ωB97M-V//r²SCAN+rVV10 run on α-AlF3(01-12) with one added AlF3 unit, reaction Al* + 3 F* + 2 N2H4(g) → AlF3(N2H4)2(g) at the added Al atom (originally bonded to 5 F), 1.92 nm² cell (remark: not checked against measurements) finished: overall reaction energy per atom removed = 0.47 eV
r2SCAN run on amorphous mixed oxide of indium, gallium and zinc in the atomic proportions 1:2:1, In atom (neighbours O at 2.10, 2.12, 2.14, 2.22, 2.24 and 2.32 Å; nearest metal In at 3.07 Å; 2.73 Å from the defect) at interstitial H (charge +1; as a hydroxyl; nearest metals Zn at 2.4 Å, Ga at 2.4 Å, In at 2.6 Å, In at 2.6 Å and In at 2.7 Å) (remark: not checked against measurements; a learned potential made the glass; without the cell's charged background, about 0.2 eV higher per unit of positive charge; with the core hole its sign may differ) finished: initial-state In 1s binding-energy shift (relative to its element's mean in the defect-free film) = 0.15 eV, initial-state In 1s binding-energy shift (relative to the same atom without the defect) = 0.46 eV
r²SCAN+rVV10 run on (101) surface of α-cristobalite SiO₂ with 4.9 Q³ silanols per nm², reaction O-InMe2* + MeNH2 → O-InMe(NHMe)* + CH4 (co-reactant's ligand exchange; following O-H* + InMe3 → O-InMe2* + CH4; the grafted In is bonded to one O and one OH of the surface), 1.63 nm² cell (remark: not checked against measurements) finished: reaction energy (from the separated reactants to the separated products, at the best site found) = -0.68 eV
RPBE//rev-vdW-DF2 run on O2 adsorbed on Ir(111) precovered with 1.2 (Cp) per nm², 1.61 nm² cell (remark: the same calculation in rev-vdW-DF2 missed its lab check on clean surfaces; the clean surface's cell may differ in width) finished: change in adsorption energy from the clean surface (positive if weaker) = 0.09 eV
LAK on r²SCAN geometries run on non-crystalline In-Zn oxide of metal composition In:Zn = 2:1, In atom (bonded to 5 O; 3.60 Å from the defect) at an O vacancy (charge +2; the missing O was bonded to 3 In; nearest metals In at 2.3 Å, In at 2.3 Å, In at 2.4 Å, Zn at 3.1 Å and In at 3.6 Å) (remark: such values missed their lab check, which had only other elements; a learned potential made the glass) finished: quadrupole coupling C_Q of ¹¹⁵In = 230 MHz
r²SCAN+rVV10 on rev-vdW-DF2 geometries run on bare Ru(10-10), ordered monolayer of the carboxylic acid C9H18O2 (R-COOH → RCOO* + ½ H2, R = octyl) (remark: this kind of calculation missed its lab check) finished: packing density with the lowest energy per molecule (out of 3.49 and 4.36) = 4.36 molecules/nm²
ωB97X-D3(BJ) run on gaseous SeCl(NHtBu)⁻, doublet, in loosely held pieces, anion of: (tert-butylamido)chloroselenium finished: zero-point energy = 3.798 eV
RPBE on r²SCAN+rVV10 geometries run on polar Pca2_1 Hf₀.₅Zr₀.₅O₂(111) slab between the (0001) faces of two ruthenium electrodes shorted together, 6 cation planes thick, ordered alloy, hcp Ru strained to fit the film, abrupt single-domain model, polarization counted from cubic fluorite, with Al in place of the metal of the electrode's first plane at its top interface (remark: not checked against measurements; such voltages were far off in lab checks, mostly with the wrong sign) finished: built-in voltage (top electron barrier minus bottom, at zero displacement field) = -0.49 V
HSE06 run on interstitial O near the a-Al₂O₃/a-InGaZnO₄ interface, 3.0 Å into the amorphous InGaZnO4 from interface 2, bonded to 1 In + 1 O + 1 Zn at charge 0, bonded to 1 Al + 2 In + 1 Zn at charge -2 (remark: one site in one model; its depth differs with its charge) finished: net spin moment (charge state -2) = 0.00 μB, length of the O atom's shortest bond, to Al (charge state -2) = 1.900 Å, intrinsic atomic orbital (IAO) charge of the O atom (charge state -2) = -0.98 e
r²SCAN molecular dynamics run on hydrogen-terminated silicon (111) surface (one H per topmost atom) after replacing 0.9 hydrogen atoms per square nanometer with iodine, recoil ejection of SiI from the surface, kick along the outward normal to the group SiI as a whole, which has 3 Si-Si bonds to the surface and whose Si lies 2.49 Å below the highest atom, 1.15 nm² cell at 0 K, one trajectory after a recoil of 30.81 eV finished: rise of the SiI (at 63.31 fs) = 3.55 Å, rise of the SiI (at 73 fs) = 4.04 Å
PBEsol run on wurtzite GaN with Ca on 4.17% of the cation sites and Sn on 4.17% of the cation sites, stress-free, one quasi-random Ga44Ca2Sn2N48 cell (remark: the same calculation in r2SCAN+rVV10 missed its lab check) finished: optical permittivity perpendicular to c = 6.04, optical permittivity along c = 6.22
r2SCAN run on monoclinic O₂Zr, Ge replacing Zr complexed with Sr replacing Zr, charge -2 finished: Bader charge of O (one atom 3.1 Å from the defect's centre) = -1.35 e, Bader charge of O (one atom 3.2 Å from the defect's centre) = -1.35 e, Bader charge of O (mean over 2 atoms 3.3 Å from the defect's centre) = -1.29 e, Bader charge of O (mean over 2 atoms 3.4 Å from the defect's centre) = -1.32 e, Bader charge of O (one atom 3.8 Å from the defect's centre) = -1.34 e, Bader charge of O (one atom 4.0 Å from the defect's centre) = -1.36 e
HSE06 run on wurtzite GaN (P6₃mc), Pt replacing Ga, charge +2, spin 1/2, about Cs symmetry, nucleus: N with 1 Pt at 1.96 Å and 3 Ga at 2.01 to 2.03 Å, 1.96 Å from the atom with the most spin finished: net p spin on the atom (in its PAW sphere) = 0.038 electrons
harmonic transition-state theory on rev-vdW-DF2 run on elementary step Mo((CH₃)₃CN)2(N(CH₃)₂)2(ads) → Mo((CH₃)₃CN)2(N(CH₃)₂)(ads) + N(CH₃)₂(ads) on CH₃-precovered Mo(321) (5.4 CH₃ nm⁻²), 1.67 nm² cell (remark: this method missed its lab check on clean surfaces' barriers; the layer rearranges into a higher form than its reference, and a lower one may exist; an adsorbed state may be short-lived; the barrier may be far too high, as the path may not begin at the reactant's lowest pose; the saddle has no imaginary mode on a rigid slab; the search may have missed a lower arrangement of the layer; may be too fast, as any rise to the separated fragments isn't counted) finished: log10 of the forward rate constant in s⁻¹ (200 °C) = 4.1, log10 of the forward rate constant in s⁻¹ (300 °C) = 5.6, log10 of the forward rate constant in s⁻¹ (400 °C) = 6.6
HSE06 on r²SCAN geometries run on interstitial W atom in hydrogenated amorphous silicon containing 10 at.% hydrogen, Fermi level at mid-gap (remark: not checked against measurements; a learned potential made the glass; no lower charge was tried) finished: most stable charge state = 0.00 e
DD-RSH-CAM run on Zn4SeS3 (P-43m), interstitial Si, an ordered alloy (remark: the guest may have taken a host atom's site) finished: distance from the Si atom to its nearest neighbour, S (charge +4) = 2.13 Å, distance from the Si atom to its nearest neighbour, S (charge -2) = 2.17 Å
rev-vdW-DF2//r²SCAN+rVV10 run on AlN(101̄0) whose top Al and N atoms carry one NH₂ and one H respectively, after adsorbing 8.6 HF per nm², removal of one surface atom as AlF3(g), 0.93 nm² cell (remark: not checked against measurements; a rebuilt layer, which a real surface needn't reach; an upper bound) finished: removal energy (at the easiest site found, with any ligands taken from the surface) = 4.11 eV
r²SCAN with HSE06 band edges run on yttrium aluminum garnet (Al₅O₁₂Y₃), Fe replacing Al, on the 24d site with 4 O neighbours at a mean 1.77 Å (remark: this method missed its lab check on levels) finished: zero phonon line (hole capture at charge -1) = 4.46 eV, relaxation energy (hole capture at charge -1) = 1.06 eV, mean phonon energy (hole capture at charge -1) = 75 meV, lower bound on the Huang Rhys factor (hole capture at charge -1) = 14.0, classical barrier to nonradiative capture (hole capture at charge -1) = 2.74 eV, emission width at 300 K (hole capture at charge -1) = 0.70 eV
HSE06-D3(BJ)//r²SCAN+rVV10 run on Si0.5Ge0.5(100)-(2×1), with one F on each dimer atom, etch step (*Ge)(*Si)GeF2 + H(g) → (*Ge)GeHF2 + *Si• (H• breaking the Ge-Si back bond, from the Ge side; once the site has reacted with 1 F2), at a site with one Ge that starts bonded to F at 1.72, F at 1.78, Si at 2.40 and Ge at 2.43 Å, whose 2.40 Å bond breaks, 1.22 nm² cell (remark: its k-points omit Γ, so the gap may be too wide; one random arrangement of the alloy) finished: calculated gap of the thin slab with its surface states (before the step) = 1.91 eV, highest occupied level of the slab (before the step, relative to vacuum) = -7.36 eV, lowest unoccupied level of the slab (before the step, relative to vacuum) = -5.45 eV
LAK on r²SCAN geometries run on non-crystalline In-Ga oxide of metal composition In:Ga = 1:2, In atom (bonded to 5 O and 1 H; to 5 O without the defect; 2.07 Å from the defect) at interstitial H (charge -1; as H on metal; nearest metals Ga at 1.6 Å, In at 2.1 Å, Ga at 2.8 Å, Ga at 2.8 Å and Ga at 2.8 Å) (remark: such values missed their lab check, which had only other elements; a learned potential made the glass; usually not the lowest form at this charge) finished: quadrupole coupling C_Q of ¹¹⁵In = 123 MHz
r2SCAN run on alpha-Al₂O₃ (R3̄c), N replacing O complexed with an Al vacancy, charge -3, C1 symmetry, local vibrational mode: the only one (remark: its lab check passed, but had no case like this; may lie within the host's longitudinal optical band) finished: isotope shift of the harmonic wavenumber (¹⁵N in place of ¹⁴N at the defect's N) = -21.4 cm-1
r²SCAN on r²SCAN+rVV10 geometries run on bare TiN(100), adsorbed atomic Br, coverage 0.86 per nm² finished: work function with the adsorbate = 3.76 eV
LAK on r²SCAN geometries run on amorphous In-Ga-Zn oxide (In:Ga:Zn = 3:2:1), O atom (bonded to 3 Ga; 2.03 Å from the defect) at interstitial H (charge -1; as a hydroxyl; nearest metals In at 2.6 Å, In at 2.6 Å, Ga at 2.7 Å, In at 2.7 Å and Ga at 3.0 Å) (remark: such values missed their lab check; a learned potential made the glass; it may ionize in a larger cell; metals trap two of the electrons, and in HSE06 such forms are almost never as stable as charge +1) finished: quadrupole coupling C_Q of ¹⁷O = 4.66 MHz
r²SCAN on PBEsol geometries run on CoSi2 (Fm-3m), randomly placed Co atoms on Si sites, 12.1 per 100 lattice sites, or 18% of the Si sites, begun with parallel moments (remark: this functional tends to overestimate metals' moments) finished: mean size of an atom's magnetic moment = 0.33 μB, largest size of an atom's magnetic moment = 1.94 μB
r2SCAN run on Mo diffusion along the coincidence-site-lattice interface between Ir(111) and O-terminated α-quartz SiO₂(0001), matched at 13:4 surface cells, rotated by 13.9°, SiO2 strained by -0.4% and -0.4% (remark: this method missed its lab check; an idealized interface; metastable, as the host can rebuild around the defect) finished: energy of the Mo interstitial or interstitialcy above the most stable state of Mo there = 0.54 eV
r2SCAN run on amorphous mixed oxide of indium, gallium and zinc in the atomic proportions 3:1:2, Zn atom (bonded to 4 O; 2.82 Å from the defect) at interstitial H (charge -1; as a hydroxyl; nearest metals Ga at 2.3 Å, Zn at 2.5 Å, In at 2.6 Å, In at 2.8 Å and Zn at 2.8 Å) (remark: such values missed their lab check; a learned potential made the glass; it may ionize in a larger cell; metals trap two of the electrons, and in HSE06 such forms are almost never as stable as charge +1) finished: quadrupole coupling C_Q of ⁶⁷Zn = 12.1 MHz, field-gradient asymmetry η = 0.36
optB88-vdW//rev-vdW-DF2 run on Rh(CH₂CHCH₂)(CO)₂ + O → Rh(CO)₂ + CH₂CH(CH₂)O reaction with all species adsorbed on Rh(100) (remark: this method puts whole depositions too far uphill) finished: reaction energy (each species adsorbed separately) = 0.16 eV
PBEsol run on (100)-oriented TiO₂/ZrO₂ superlattice in the rutile structure, 7 and 1 cation planes in turn, stress-free, space group P2, the ideal rutile cell's axes (remark: the same calculation in r2SCAN+rVV10 missed its lab check; the rutile cell can't hold a distortion that may lower it; functionals disagree on whether it's polar; the cell is polar, so this may be a frozen ferroelectric's response; undoped rutile TiO2 comes out much too soft) finished: soft-mode frequency along a = 132 cm-1, soft-mode frequency along b = 132 cm-1, soft-mode frequency along c = 95 cm-1, soft-mode share of the ionic permittivity along a = 0.19, soft-mode share of the ionic permittivity along b = 0.53, soft-mode share of the ionic permittivity along c = 0.21
HSE06 on r²SCAN+rVV10 geometries run on 6-layer WS₂ in AbA CaC BcB CaC AbA BcB stacking, sites lettered from the bottom, anions in capitals (remark: not checked against measurements) finished: share of the valence band maximum on layer 6 from the bottom = 10 %, conduction band minimum relative to the vacuum above (at K) = -3.949 eV, share of the conduction band minimum on layer 1 from the bottom = 0.00 %, share of the conduction band minimum on layer 2 from the bottom = 0.00 %, share of the conduction band minimum on layer 3 from the bottom = 100 %, share of the conduction band minimum on layer 4 from the bottom = 0.00 %
HSE06 ΔSCF on r²SCAN+rVV10 geometries run on (OH + H)/Ge(100)-(2×1) (one pair per dimer, all OH on one side of the row), Si atom (in SiH4, which has no bond to the surface; bonded to 4 H) of reacted Si2H6 (split into H3OSi (with OH from the slab, on Ge) and H4Si (with no bond to the surface)), coverage 0.78 per nm² (remark: its lab check passed, but had no case like this; other products may be lower) finished: core-level Si 2p3/2 binding energy (from the vacuum level of the adsorbate-free surface, calibrated to one measured line) = 105.43 eV
dielectric-dependent range-separated hybrid r²SCAN run on Pb_W in free-standing monolayer 2H-WSe₂ (remark: such values missed their lab check) finished: transition level above valence band (+1/0) = 0.52 eV, transition level below conduction band (+1/0) = 2.06 eV, transition level relative to the vacuum level (+1/0) = -5.25 eV, transition level above valence band (0/-1) = 1.35 eV, transition level below conduction band (0/-1) = 1.23 eV, transition level relative to the vacuum level (0/-1) = -4.42 eV
r2SCAN run on amorphous In-Ga oxide (In:Ga = 2:1), O atom (bonded to 3 In and 1 Ga; 2.95 Å from the defect) at an O vacancy holding one H (charge +1; as H on metal; the missing O was bonded to 1 In and 2 Ga; nearest metals Ga at 1.9 Å, Ga at 2.5 Å, In at 2.6 Å, In at 2.9 Å and Ga at 3.6 Å) (remark: such values missed their lab check; a learned potential made the glass) finished: quadrupole coupling C_Q of ¹⁷O = 3.82 MHz, field-gradient asymmetry η = 0.69